Simulation summary

Q: What does MEAM (force field) give for the (1 1 1) face of beta-cobalt (t_film = 22.1 Å)?
A: The surface energy is 2.09 J/m2.
In the lab, Co (Fm-3m) shows a mean surface energy of 2.282 J/m² (high temperature, near melting point).

Task: estimate the PBEsol result for the (11-20) face of TiAlN2 (P3m1, #156) (t_film = 4.7 Å).
Answer: surface energy 1.81 J/m2

Task: estimate the r2SCAN+rVV10 result for the (0 0 1) face of tricobalt boride (Co3B) (Pnma, #62) (t_film = 6.5 Å) (remark: doubtful: it includes the strain energy of another functional's geometry).
Answer: surface energy 3.05 J/m2

Task: estimate the PBE result for the (11-20) face of SrZrO2 (R3m, #160) (t_film = 5.4 Å) (remark: doubtful: it includes the strain energy of another functional's geometry).
Answer: surface energy 0.57 J/m2

Q: What does PBE give for the (11-20) face of lithium bismuthate (LiBiO3) (R-3c, #167) (t_film = 8.2 Å)?
A: The surface energy is 1.00 J/m2.

Q: What does PET-OMat-S (machine-learned potential) give for the (11-20) face of GaAlN2 (R3m, #160) (t_film = 9.4 Å)?
A: The surface energy is 1.99 J/m2.

Q: What does PET-MAD-S 1.6 (machine-learned potential) give for the (1 0 0) face of W2MoSi6 (C2/m, #12) (t_film = 3.9 Å)?
A: The surface energy is 2.08 J/m2.

Q: What does PBE give for the (11-20) face of TaPbS2 (P6_3/mmc, #194) (t_film = 6.6 Å) (remark: doubtful: it includes the strain energy of another functional's geometry)?
A: The surface energy is 1.03 J/m2.

Q: What does r2SCAN give for the (1 1 0) face of RuCoSi4 (C2/m, #12) (t_film = 3.6 Å) (remark: doubtful: it includes the strain energy of another functional's geometry)?
A: The surface energy is 1.89 J/m2.

Q: What does LDA give for the (1 1 1) face of HgAg3 (Pm-3m, #221) (t_film = 9.4 Å)?
A: The surface energy is 0.99 J/m2.

Task: estimate the r2SCAN result for the (1 0 0) face of LaIrGe3 (I4mm, #107) (t_film = 4.5 Å).
Answer: surface energy 1.11 J/m2

Task: estimate the PBE result for the (0 1 0) face of zirconium germanate (ZrGeO4) (Cmmm, #65) (t_film = 13.4 Å) (remark: doubtful: it includes the strain energy of another functional's geometry).
Answer: surface energy 0.90 J/m2

Task: estimate the MEAM (force field) result for the (1 1 0) face of CuAu-type NiPt (t_film = 7.7 Å).
Answer: surface energy 2.18 J/m2

Task: estimate the LDA result for the (1 1 0) face of hafnium silicate (HfSiO4) (F-43m, #216) (t_film = 5.8 Å) (remark: doubtful: it includes the strain energy of another functional's geometry).
Answer: surface energy 1.68 J/m2

Q: What does MEAM (force field) give for the (0001) face of Fe4CoNi2 (R-3m, #166) (t_film = 11.5 Å)?
A: The surface energy is 2.38 J/m2.

Task: estimate the PBEsol result for the (11-20) face of CrMoCN (P3m1, #156) (t_film = 8.4 Å) (remark: doubtful: it includes the strain energy of another functional's geometry).
Answer: surface energy 2.66 J/m2